DFT results

We ran GGA-PBEsol on Hf3NiSi4 [No. 6] and found that its mean radius of the first coordination shell around the hafnium site is 2.809 Å.